Simulation summary

Within DFT (r2SCAN), LaMnGa<sub>3</sub> (space group Pm-3m) is found to have a largest spin moment within a sphere of 2.35 μB.